First-principles data

biaxially strained GaAs(110) (+1.5% in plane, otherwise clean), reaction H* + H* → H2(g) (recombinative desorption) at two bonded surface atoms (Ga-H and As-H), lateral cell area of 1.39 nm² by r²SCAN+rVV10 -> zero-point correction to the activation barrier -0.08 eV, ΔZPE of reaction (to separated products) -0.12 eV
Si(110), with one H on each top Si atom, etch step (*Si)SiCl3 → *SiCl + SiCl2(g) (SiCl2 leaving; once the site has reacted with 2 HCl), 1.25 nm² cell by r²SCAN+rVV10 (remark: other bonds change too) -> zero-point correction to the activation barrier 0.00 eV
(110) face of rutile SnO2 without adsorbates, ligand transfer O* + CF4 → O-CF3* + F*, which hands F to a top Sn atom (originally bonded to 5 O), A = 1.29 nm² per surface cell by r²SCAN+rVV10 (remark: sensitive to the slab's thickness) -> difference in zero-point energy between the transition state and the adsorbed state (TS minus adsorbed) -0.03 eV, zero-point energy correction to the transition-state energy, relative to the separated reactants -0.01 eV, ΔZPE_ads (before reaction) 0.02 eV, ZPE correction to the reaction energy (separated reactants → product) 0.02 eV
bare monoclinic HfO2(001), etch step CH2F2(g) → CH2F (on 1 Hf and 1 O) + F (on 2 Hf), with the surface's Hf-O parted (CH2F2 breaking its C-F bond), 1.06 nm² cell by r²SCAN+rVV10 (remark: the surface is metastable, as it has a lower form) -> difference in zero-point energy between the transition state and the adsorbed state (TS minus adsorbed) -0.08 eV, zero-point energy correction to the transition-state energy, relative to the separated reactants -0.05 eV, ΔZPE_ads (before reaction) 0.04 eV, ZPE correction to the reaction energy (separated reactants → product) 0.04 eV
amorphous SiO2 surface bearing 4.1 OH per square nanometre, etch step (*O)SiF3 + HF(g) + NH3(g) → *OH + NH3(g) + SiF4(g) (HF breaking the last Si-O back bond, with NH3 as the proton's relay; once the site has reacted with 2 HF), Si site with initial d(Si–F) = 1.57, 1.57, 1.57 Å and d(Si–O) = 1.59 Å, 1.45 nm² supercell by r²SCAN+rVV10 (remark: one patch of a glass that a learned potential made; one site of one small amorphous model; the saddle covers only a later part of the step; the saddle may be that of another motion; the surface is metastable, as it has a lower form) -> change in activation energy on including zero-point energy, with the barrier taken from the path's initial configuration -0.09 eV
β-ZrF4(100) with one added ZrF4 unit, ligand transfer F* + HBr → Br* + HF, which hands Br to the added Zr atom (originally bonded to 6 F), 1.54 nm² cell by r²SCAN+rVV10 -> difference in zero-point energy between the transition state and the adsorbed state (TS minus adsorbed) -0.05 eV, zero-point energy correction to the transition-state energy, relative to the separated reactants 0.01 eV, ΔZPE_ads (before reaction) 0.06 eV, zero-point energy correction to the reaction energy, from separated reactants to separated products 0.06 eV
H-covered Ge(110), reaction Si2H6(g) + H* → Si2H5* + H2(g) (exchange with a surface group; the molecule's Si atom gives one of its own H atoms to the leaving group, and takes the surface's) at a surface Ge atom, 1.36 nm² cell by r²SCAN+rVV10 -> ZPE shift of the forward reaction barrier, from the adsorbed state -0.10 eV, zero-point energy correction to the transition-state energy relative to the separated reactants -0.08 eV, zero-point vibrational energy (ZPVE) correction to the adsorption energy of the reactant before it reacts 0.03 eV, zero-point energy correction to the reaction energy from the separated reactants to the separated products -0.10 eV
hydroxylated α-phase Al2O3(0001) at 15.3 bridging OH per nm², reaction O-H* + Al(acac)3 → O-Al(acac)2* + Hacac (first ligand exchange), lateral cell size 1.37 nm² by r²SCAN+rVV10 (remark: crowded by its periodic images; other bonds change too) -> vibrational zero-point contribution to the energy barrier from the adsorbed state -0.11 eV, zero-point energy correction to the transition-state energy relative to the separated reactants -0.13 eV
fluorinated bixbyite In2O3(111) with 3.4 F/nm², ligand transfer F* + AlH(CH3)2 → H* + AlF(CH3)2, which hands H to a top In atom (originally bonded to 3 O and 3 F), A = 1.78 nm² per surface cell by r²SCAN+rVV10 (remark: the reagent may bind far more strongly at the surface's O) -> difference in zero-point energy between the transition state and the adsorbed state (TS minus adsorbed) -0.04 eV, ΔZPE_ads (before reaction) 0.1 eV
(0001)-oriented 4H-SiC in which every outermost silicon atom carries one hydrogen atom, etch step (*C)3Si• + COF2(g) → (*C)3SiF + COF(g) (the dangling bond taking F from COF2), 0.98 nm² slab model by r²SCAN+rVV10 (remark: on the hexagonally stacked one of this polytype's two terraces) -> zero-point energy term ΔZPE in the reaction barrier from the adsorbed state -0.08 eV, ZPE correction to the transition-state energy relative to the separated reactants -0.07 eV, zero-point vibrational energy (ZPVE) correction to the pre-reaction adsorption energy 0.01 eV, zero-point energy correction to the reaction energy from separated reactants to separated products -0.07 eV
hydroxylated m-ZrO2(-111) (4.5 bridging OH nm⁻²), reaction O-AlMe(OiPr)* + H2O → O-Al(OH)(OiPr)* + CH4 (co-reactant's ligand exchange; following O-H* + AlMe2(OiPr) → O-AlMe(OiPr)* + CH4; the grafted Al is bonded to two O of the surface), lateral cell size 1.33 nm² by r²SCAN+rVV10 -> vibrational zero-point contribution to the energy barrier from the adsorbed state -0.09 eV, zero-point energy correction to the transition-state energy relative to the separated reactants 0.01 eV, zero-point energy correction to the reaction energy (separated reactants to separated products) 0.07 eV
bare (010) face of alpha-phase MoO3, ligand transfer O* + SOF2 → O-SOF* + F*, which hands F to a top Mo atom (originally bonded to 6 O), A = 1.29 nm² per surface cell by r²SCAN+rVV10 (remark: the slab may be too thin) -> difference in zero-point energy between the transition state and the adsorbed state (TS minus adsorbed) -0.02 eV, zero-point energy correction to the transition-state energy, relative to the separated reactants 0.00 eV, ΔZPE_ads (before reaction) 0.02 eV, ZPE correction to the reaction energy (separated reactants → product) 0.04 eV
otherwise hydrogen-covered germanium (001)-(2×1) surface, reaction F* + H* → HF(g) (recombinative desorption) at neighbouring atoms of two dimers in one row (Ge-F and Sn-H), lateral cell area of 2.56 nm² by r²SCAN+rVV10 -> zero-point correction to the activation barrier -0.07 eV, ΔZPE of reaction (to separated products) 0.01 eV
AlSb (110) surface, otherwise clean, reaction PH3(g) + CH3* → PH2* + CH4(g) (exchange with a surface group; the molecule's H atom bonds to the surface group's C atom, and the rest of the molecule stays on the surface) at a surface Al atom, adjacent Sb-H group, surface supercell of 1.61 nm² by r²SCAN+rVV10 -> ZPE shift of the forward reaction barrier, from the adsorbed state -0.08 eV, zero-point energy correction to the transition-state energy relative to the separated reactants 0.00 eV, zero-point vibrational energy (ZPVE) correction to the adsorption energy of the reactant before it reacts 0.07 eV, zero-point energy correction to the reaction energy from the separated reactants to the separated products 0.07 eV
non-crystalline HfF4, ligand transfer F* + AlH(CH3)2 → H* + AlF(CH3)2, which hands H to a top Hf atom (originally bonded to 6 F), A = 1.39 nm² per surface cell by r²SCAN+rVV10 (remark: one site of one small amorphous model) -> difference in zero-point energy between the transition state and the adsorbed state (TS minus adsorbed) -0.01 eV, zero-point energy correction to the transition-state energy, relative to the separated reactants 0.10 eV, ΔZPE_ads (before reaction) 0.1 eV, zero-point energy correction to the reaction energy, from separated reactants to separated products 0.01 eV
diamond(100)-(2×1), with one H on each dimer atom, etch step (*C)2(*CH)CH + H2O(g) → (*C)(*CH)CH(OH) + *CH (H2O breaking the C-C back bond), 1.01 nm² slab model by r²SCAN+rVV10 -> zero-point energy term ΔZPE in the reaction barrier from the adsorbed state -0.01 eV, ZPE correction to the transition-state energy relative to the separated reactants 0.00 eV, zero-point vibrational energy (ZPVE) correction to the pre-reaction adsorption energy 0.01 eV, zero-point energy correction to the reaction energy relative to the separated reactants 0.21 eV
otherwise clean GaAs(110), reaction CH3* + H* → CH4(g) (recombinative desorption) at two bonded surface atoms (Al-CH3 and As-H), 1.35 nm² cell by r²SCAN+rVV10 -> zero-point correction to the activation barrier -0.06 eV, ΔZPE of reaction (to separated products) 0.04 eV
bare Pt(111) surface, reaction Me* + H* → CH4 (ligand's removal by adsorbed hydrogen; following CH4 → Me* + H*), lateral cell area of 1.07 nm² by r²SCAN+rVV10 (remark: its electronic state is in doubt) -> zero-point correction to the activation barrier 0.00 eV, ΔZPE of reaction (to separated products) 0.10 eV
bare Al(111) surface, reaction F* + SiF3* → SiF4 (ligand's removal by a reducing agent's fragment; following SiF4 → SiF3* + F*; the grafted Si is bonded to one Al of the surface), lateral cell area of 1.10 nm² by r²SCAN+rVV10 (remark: the reference surface isn't in its lowest form) -> zero-point correction to the activation barrier -0.02 eV
otherwise clean GaP(110), reaction H* + H* → H2(g) (recombinative desorption) at two bonded surface atoms (Ga-H and P-H), 1.25 nm² cell by r²SCAN+rVV10 -> zero-point correction to the activation barrier -0.10 eV, ΔZPE of the reaction to the separated products -0.14 eV
clean Si0.75Ge0.25(001)-(2×1) strained to Si (−1.0%), reaction N (adatom) + Si (top layer) → N (top layer) + Si (adatom) (an adatom's exchange into the top layer), lateral cell area of 2.36 nm² by r²SCAN+rVV10 (remark: one random arrangement of the alloy) -> zero-point correction to the activation barrier -0.04 eV, change in zero-point energy on reaction -0.04 eV
amorphous Si2N2O with 1.7 NH2, 3.4 OH and 3.4 NH per nm², etch step (*NH)2(*O)Si(OH) + HF(g) + H2O(g) → (*NH)(*O)SiF(OH) + *NH2 + H2O(g) (HF breaking the Si-N back bond, with H2O as the proton's relay), at the Si that starts bonded to O at 1.62, O at 1.66, N at 1.70 and N at 1.73 Å, whose 1.73 Å bond breaks, 1.18 nm² cell by r²SCAN+rVV10 (remark: one patch of a glass that a learned potential made; one site of one small amorphous model; the surface is metastable, as it has a lower form) -> zero-point energy term ΔZPE in the reaction barrier from the adsorbed state 0.03 eV, zero-point energy correction to the co-adsorption energy of the two reactant molecules 0.12 eV
clean GaN(10-10) surface, etch step *GaBr + HBr(g) → *GaBr-Br + H (on 1 N), where Br is shared with Ga (HBr splitting its H-Br bond; once the site has reacted with 1 HBr), 0.99 nm² slab model by r²SCAN+rVV10 (remark: the molecule first splits at other atoms; the saddle may be that of another motion) -> zero-point correction to the activation barrier (from an intermediate) -0.01 eV, ZPE correction to the transition-state energy relative to the separated reactants 0.03 eV
pristine (10-10) facet of hexagonal wurtzite ZnO, etch step (*Cl)2(*O)2(*OH)Zn → the surface without it + ZnCl2(g) (ZnCl2 leaving; once the site has reacted with 2 HCl), 1.34 nm² slab model by r²SCAN+rVV10 (remark: the saddle covers only part of the step; the saddle may be that of another motion) -> zero-point correction to the activation barrier -0.01 eV